Within r²SCAN, diffusion of the pair of substitutional Cu and a vacancy on Si sites along the (110) twin boundary in MnP-type NiSi (remark: not checked against measurements) is found to have a defect formation energy at the boundary minus that of the same defect in bulk NiSi of -1.34 eV.
An O atom (bonded to 2 In and 1 Zn; to 2 In and 2 Zn without the defect; 1.80 Å from the defect) at interstitial H (charge +1; as a hydroxyl; nearest metals In at 2.7 Å, Zn at 2.9 Å, In at 3.0 Å, Zn at 3.0 Å and In at 3.0 Å) in amorphous In-Ga-Zn oxide (In:Ga:Zn = 2:2:1) was studied in LAK on r²SCAN geometries (remark: such values missed their lab check; a learned potential made the glass; includes a lasting rearrangement of the glass), where its ¹⁷O QCC (C_Q) equals 3.45 MHz.
the gas-phase dissociative electron attachment e⁻ + Cu(OH)(iPr-amd) → Cu(iPr-amd) + OH⁻ (iPr-amd: N,N'-diisopropylacetamidinato) was studied in r²SCAN-D4//ωB97X-D3(BJ) (remark: not checked against measurements), where its thermochemical onset at 0 K equals 1.97 eV.
Interstitial Cu at the perfect screw dislocation in AsGa in No. 216 (Burgers vector 1/2⟨110⟩, line along ⟨110⟩, core structure: glide set, reconstructed with a double period, one defect per 16.0 Å of line) was studied in dielectric-dependent r²SCAN hybrid on r²SCAN geometries (remark: the same calculation in r2SCAN missed its lab check in Si; the core shifts or is rebuilt, so it depends on the defects' spacing), where its dislocation binding energy of the defect with charge +1, positive if attractive equals 1.00 eV.
The etch step NF3(g) → 2 F (each on 1 Al) + NF (on 2 Al and 2 O), with the surface's Al-O formed, and Al-O parted (NF3 breaking its N-F bond) on pristine amorphous Al₂O₃ (1.11 nm² surface cell) was studied in transition-state theory on HSE06-D3(BJ)//r²SCAN+rVV10 (remark: not checked against measurements; one patch of a glass that a learned potential made), where its base-10 logarithm of the reaction rate in s⁻¹ per unoccupied site, starting from the gaseous reactant at 1 Torr and 25 °C equals 1.6, its base-10 logarithm of the reaction rate in s⁻¹ per unoccupied site, starting from the gaseous reactant at 1 Torr and 250 °C equals 1.5, its base-10 logarithm of the reaction rate in s⁻¹ per unoccupied site, starting from the gaseous reactant at 1 Torr and 600 °C equals 1.7, its decadic logarithm of the barrier-crossing rate constant in s⁻¹ from the adsorbed state at 25 °C equals 6.8, its decadic logarithm of the barrier-crossing rate constant in s⁻¹ from the adsorbed state at 250 °C equals 9.2 and its decadic logarithm of the barrier-crossing rate constant in s⁻¹ from the adsorbed state at 600 °C equals 10.5.
The reaction Te-O + HF → Te-F + H-O of one molecule with one Te-O bond in TeO₂ (amorphous) (one site chosen for a low-lying TS, d(Te–O) = 1.89 Å, ∠Te–O–Te = 107°, 4 O on the attacked Te, 2 Te on the leaving O) was studied in PBE0-D3(BJ) on r²SCAN+rVV10 geometries (remark: not checked against measurements; a learned potential made the glass), where its energy of the molecular precursor state relative to the gas-phase molecule plus the empty glass equals -0.75 eV.
Within HSE06-D3(BJ), the band of the Si-O stretch of OH bonded to Hf and Si (one mode per cell) at the reacting site before the step O-HfCl3* + H2Se → O-HfCl2(SeH)* + HCl (earlier: HfCl4 binds at O-H and loses Cl as HCl) on Q³ α-cristobalite SiO₂(101) surface (4.9 SiOH nm⁻²) (cell area 1.6 nm²) (remark: such values missed their lab check in r2SCAN+rVV10; less sure, as it couples to atoms that were held) is found to have a harmonic normal-mode frequency of 839 cm^-1.
the gas-phase dissociation La(NHMe)3 → La(NHMe)2 + NHMe was studied in ωB97M-V//ωB97X-D3(BJ) (remark: not checked against measurements), where its bond strength (BDE, 0 K) equals 3.74 eV.
C on O's site next to Si on Zr's site in monoclinic ZrO2 in P21/c (charge +3, spin 1/2, on the O site with 3 Zr at a mean 2.09 Å, about C1 symmetry, nucleus: O with 1 C at 1.33 Å and 2 Zr at 2.13 to 2.35 Å, 1.33 Å from the atom with the most spin) was studied in r²SCAN on HSE06 geometries, where its oxygen-17 quadrupole coupling constant (QCC) equals -7.22 MHz and its local spin population from Voronoi analysis equals 0.118 electrons.
Within r²SCAN+rVV10, sliding parallel WSi₂N₄ bilayer, from AbBcBbA BcCaCcB to AbBcBbA CaAbAaC stacking (with -2% biaxial strain applied, stacking notation starts at the bottom, capitals mark anions) (remark: not checked against measurements) is found to have an EDW (shear wall, FK model) of 1.636 eV/nm, a formation energy of a tensile domain wall within the FK model of 2.785 eV/nm and a tensile DW width (FK model) of 13.46 nm.
gaseous As(OH)(OiPr)2 (name: hydroxydiisopropoxyarsine) was studied in binary-encounter-Bethe (BEB) theory on Hartree-Fock orbitals with an ωB97M-V threshold (remark: not checked against measurements), where its total cross section for ionization by electron impact at 70 eV equals 22.5 Å², its total cross section for ionization by electron impact at 100 eV equals 22.5 Å², its total cross section for ionization by electron impact at 200 eV equals 18.4 Å², its total cross section for ionization by electron impact at 500 eV equals 11.0 Å² and its total cross section for ionization by electron impact at 1000 eV equals 6.73 Å².
Within B3LYP-D4/C-PCM, the breaking of the Si-O bond in a cluster model of SiO₂, SiF₃-OSiH₃, by aqueous H₂O₂ along a pathway that preserves the latter's O-O bond (explicit solvation by 3 further H2O, 1 mol dm⁻³ etchant, by an associative mechanism) (remark: this method missed its lab check) is found to have a free energy difference at 25 °C between the two points that fix the ωB97M-V barrier (upper minus lower) of 67.7 kJ/mol.
Within r²SCAN, nickel replacing silicon in sinoite (N₂OSi₂) (net spin moment: 4 μB for charge 0, 3 μB for charge -1) (remark: the spin is unsure; from an extrapolated curve; such barriers missed their lab check, and real ones can be far lower) is found to have a classical thermal barrier for hole capture from the 1D configuration-coordinate model, starting charge state -1 of 0.05 eV.
The A step (close-packed, with a square microfacet) on the (111) surface of Co in No. 225 (unreconstructed monolayer-high step modeled by a (557) vicinal slab with 12.0 Å terraces, at the Co site having 7 neighbors within a radius of 2.94 Å) was studied in GGA-PBEsol, where its outward displacement from the bulk position normal to the vicinal surface equals -0.11 Å, its average relative bond-length change Δd/d_bulk equals -1.9 %, its centre of the occupied d band (εd − EF) equals -2.03 eV and its local magnetic moment equals 1.82 μB.
Within rev-vdW-DF2, TiCpCl adsorbed on Si/Ti-terminated C54-TiSi2(131) (axes a < b < c) is found to have a maximum C–C bond distance in the adsorbate of 1.44 Å and a d_Ti–Cl of the adsorbed species of 2.46 Å.
A surface Hf atom (bonded to 3 O, 4 F and H; 2.2 Å below the adsorbate-free surface's top heavy atom) beside intact adsorbed SiH3(NiPr2) on fluorinated (1̄11) face of monoclinic-phase HfO₂ carrying 18.3 fluorine atoms per square nanometer (adsorbed at an areal density of 0.76/nm²) was studied in PBEsol ΔSCF on r²SCAN+rVV10 geometries (remark: its lab check passed, but had no case like this; the surface is metastable, as it has a lower form; its calibration, in a metal, may not carry over; a bond of the surface opens; less sure, as electrons probably drifted into a level that the hole pulls down; less sure for a transition metal in a compound), where its BE(Hf 4f7/2) relative to E_vac of the surface prior to adsorption (single-line experimental calibration) equals 23.93 eV.
Within optB88-vdW on rev-vdW-DF2 geometries, an ordered monolayer of the thiol C6H6S (R-SH → RS* + ½ H2, R = phenyl) on clean niobium (110) surface (5.21 molecules per square nanometre, with 2 in the computational cell) (remark: this kind of calculation missed its lab check; such changes were mostly too negative; noisy by about 0.05 eV) is found to have a coating-induced work function change of -1.89 eV.
Within HSE06 on r²SCAN geometries, the F-43m AlAs host with sulfur incorporated at 3.12% of the arsenic lattice positions (6.8×10²⁰ cm⁻³) (non-SOC calculation, ordered array of neutral impurities, host at its undoped r2SCAN lattice constants) (remark: this method missed its lab check) is found to have a calculated host band gap change from the same number of free electrons alone (jellium countercharge, no dopant atoms) of -0.037 eV, an optical effective mass of the undoped host with the same number of electrons added in a jellium background of 0.393 m0 and a bare plasma energy of the jellium-doped host at the same electron density of 1.55 eV.
An O atom (bonded to 2 Ga and 1 Zn; to 3 Ga and 1 Zn without the defect; 2.84 Å from the defect) at interstitial H (charge -1; as a hydroxyl; nearest metals Ga at 2.3 Å, Zn at 2.5 Å, Zn at 2.8 Å, Ga at 2.9 Å and In at 2.9 Å) in amorphous In-Ga-Zn oxide (In:Ga:Zn = 2:3:1) was studied in LAK on r²SCAN geometries (remark: such values missed their lab check; a learned potential made the glass; it may ionize in a larger cell; metals trap two of the electrons, and in HSE06 such forms are almost never as stable as charge +1), where its ¹⁷O QCC (C_Q) equals 3.51 MHz.
A vanadium interstitial defect in zinc-blende Si₀.₅Ge₀.₅ (an ordered alloy, charge +1, spin 2, about Td symmetry, nucleus: Si with 4 Ge at 2.40 Å, 9.91 Å from the atom with the most spin, mean of 12 alike) was studied in HSE (remark: the ground state is unsure; a mean over unlike nuclei or directions), where its local spin population from Voronoi analysis equals 0.001 electrons.
Within LAK on r²SCAN geometries, ZnTe (F-43m) with Sb on 6.25% of the Te sites (1.1×10²¹ cm⁻³) (periodic array of neutral dopants, at the undoped r2SCAN+rVV10 lattice, no spin-orbit coupling) (remark: not checked against measurements) is found to have a host-core-aligned shift of the valence band maximum (VBM) with doping of 0.254 eV, a Bloch spectral weight of the VB edge of 86 %, a Sb contribution to the valence band maximum of 16 %, a doping-induced conduction band edge shift (aligned at the host cores) of 0.120 eV, an unfolded weight at the conduction band edge Ec of 98 % and a Sb-projected weight of the conduction-band edge of 2.7 %.
Randomly placed Mg atoms on Ru sites in Ru in No. 194 (c = 12.0/100 per lattice site) was studied in GGA-PBEsol, where its minimum interatomic distance r_min for Mg-Mg pairs equals 2.66 Å, its minimum Mg–Ru nearest-neighbor distance equals 2.56 Å and its minimum interatomic distance r_min for Ru-Ru pairs equals 2.50 Å.
V_Si near the polar-face nitrided SiO₂–4H-SiC interface (0.6 Å into the 4H-SiC from interface 1, the Si face, (0001), of 4H-SiC against nitrided SiO2, at a site bonded to 3 C + 1 N) was studied in HSE (remark: one site in one model; the defect moves or rebonds away from this site; this method missed its lab check), where its (+1/0) charge transition level above the VBM of amorphous SiO₂ equals 4.38 eV, its Ec − E(+1/0), amorphous SiO₂ equals 3.09 eV, its position of the 0/-2 charge transition level relative to the valence-band maximum of 4H-SiC equals 2.16 eV, its 0/-2 charge-transition level with respect to the 4H-SiC CBM, positive below it equals 0.98 eV, its (0/-2) charge transition level above the VBM of amorphous SiO₂ equals 4.71 eV and its Ec − E(0/-2), amorphous SiO₂ equals 2.76 eV.
Within r²SCAN with HSE06 band edges, zirconium replacing niobium in ζ-Nb₂O₅ (at the chemical-potential limit giving the lowest formation energy, Δμ(Zr) = -9.04 eV, Δμ(Nb) = -7.36 eV (elemental references)) (remark: not checked against measurements) is found to have a formation energy at the VBM for charge state +1 of 0.89 eV.
Within PBEsol ΔSCF on r²SCAN+rVV10 geometries, a C atom (in C2H6In; bonded to 3 H and In; C-In 2.17 Å) of the adsorbed product of the step O-H* + InMe3 → O-InMe2* + CH4 on OH-terminated bixbyite Y₂O₃(111) with a bridging OH density of 3.1 nm⁻² (adsorbed at an areal density of 0.52/nm²) (remark: its lab check passed, but had no case like this; the product may have lower forms) is found to have a BE(C 1s) relative to E_vac of the surface prior to adsorption (single-line experimental calibration) of 287.78 eV.
Within r²SCAN+rVV10, substitutional defect Sb_S in an unsupported 1T-ZrS₂ sheet one monolayer thick (remark: a further charge may be stable) is found to have a stable defect charge q (EF = midgap) of 1 e.
H at an interstitial site in amorphous In-Ga oxide (In:Ga = 2:1 at. ratio) (independent structural model 4 with 180 atoms) was studied in HSE06 + transition-state theory with r²SCAN prefactors (remark: a learned potential made the glass; the activation energy is too high, to judge by measurements), where its log10 diffusion coefficient (cm²/s) of the defect with charge +1 at T = 100 °C equals -17.3, its log10 diffusion coefficient (cm²/s) of the defect with charge +1 at T = 200 °C equals -14.2 and its log10 diffusion coefficient (cm²/s) of the defect with charge +1 at T = 300 °C equals -12.1.
Within transition-state theory with Eckart tunneling on ωB97M-V//ωB97X-D3(BJ), the vapor-phase ligand metathesis of MoCl₄ with GeH₄ giving MoHCl₃ and GeH₃Cl (remark: not checked against measurements) is found to have a log10 of the bimolecular rate constant in cm³/(molecule·s) at 100 °C (high-pressure limit) of -28.1, a log10 of the bimolecular rate constant in cm³/(molecule·s) at 200 °C (high-pressure limit) of -24.9, a log10 of the bimolecular rate constant in cm³/(molecule·s) at 300 °C (high-pressure limit) of -22.7 and a log10 of the bimolecular rate constant in cm³/(molecule·s) at 400 °C (high-pressure limit) of -21.2.
Ga-site-doped InGaZnO₄ (R3m, W/(W + Ga) = 6.25 at.%, N_W = 7.7×10²⁰ cm⁻³) (Ga and Zn segregated into different layers, q = 0 dopants in a periodic supercell, cell fixed at the host r2SCAN lattice, dopant site 3m) was studied in r²SCAN (remark: not checked against measurements; another form is close in energy, and other methods may prefer it), where its mean Δa/a0 (free cell) equals 0.301 %, its relative c-axis expansion expected on cell optimization equals 0.229 %, its linear strain transverse to c on releasing the cell constraint equals 0.337 %, its fractional lattice constant change divided by dopant number density equals 3.93 Å³ and its calculated change in Eg due only to the lattice strain from the dopants equals -0.033 eV.
Within r²SCAN+rVV10, the reaction O-H* + O-TiCl3* → (O)2TiCl2* + HCl (later ligand exchange; following O-H* + TiCl4 → O-TiCl3* + HCl; the grafted Ti is bonded to two O and one OH of the surface) on a-Ta₂O₅ surface, OH coverage 4.7 nm⁻² (1.27 nm² surface cell) (remark: may be largely strain; one patch of a glass that a learned potential made) is found to have a Ti-O internuclear distance across the new bond in the optimized product structure of 1.79 Å.
Within r²SCAN+rVV10, a regular Al–O bond near the Al₂O₃/Ge(001) interface (0.9 Å into the amorphous Al2O3 from interface 1, the upper (001) face of Ge against Al2O3, total charge 0, reaction: Al-O + H2O → Al-OH + H-O) (remark: one path at one site in one model; an end point may not be fully relaxed; the path dips below its start; not checked against measurements) is found to have an energy of the initial state with respect to the neutral site plus free H₂O of -0.62 eV.
the protolytic elimination of HCl from MoOClI₃ + HI to form MoOI₄ in the gas phase was studied in PW6B95-D3(BJ)//ωB97X-D3(BJ) (remark: the same calculation in ωB97M-V missed its lab check on transition metals' reaction enthalpies), where its ΔrH(298 K) equals 0.8 kJ/mol.